{"formula": "hexagonal Sc₃NiCu₂Al₃", "sg": "P-62m", "xc": "DFT-r2SCAN", "optical dielectric constant (real part, 633 nm)": -0.42, "imaginary permittivity ε″ at 633 nm": 22}
{"formula": "tetragonal YCoGa₃Ge", "sg": "I4mm", "xc": "DFT-r2SCAN", "optical dielectric constant (real part, 633 nm)": 5.6, "imaginary permittivity ε″ at 633 nm": 28}
{"formula": "orthorhombic Ca₂Ni₂Zn", "sg": "Immm", "xc": "DFT-r2SCAN", "optical dielectric constant (real part, 633 nm)": -3.5, "imaginary permittivity ε″ at 633 nm": 14}
{"formula": "Y3BiSb2", "sg": "Immm", "xc": "r²SCAN+rVV10", "optical dielectric constant (real part, 633 nm)": 8.8, "imaginary permittivity ε″ at 633 nm": 12}
{"formula": "tetragonal Ca₂Ir₄GeSi₃", "sg": "P-4m2", "xc": "DFT-r2SCAN", "optical dielectric constant (real part, 633 nm)": -4.4, "imaginary permittivity ε″ at 633 nm": 17}
{"formula": "EuIr2", "sg": "Fd-3m", "xc": "DFT-r2SCAN", "optical dielectric constant (real part, 633 nm)": -12, "imaginary permittivity ε″ at 633 nm": 40}
{"formula": "Sr3Ni2Al7", "sg": "R-3m", "xc": "DFT-r2SCAN", "optical dielectric constant (real part, 633 nm)": -3.0, "imaginary permittivity ε″ at 633 nm": 14}
{"formula": "rhombohedral Nb₃Mo₃SnSi", "sg": "R3", "xc": "DFT-r2SCAN", "optical dielectric constant (real part, 633 nm)": 7.3, "imaginary permittivity ε″ at 633 nm": 34}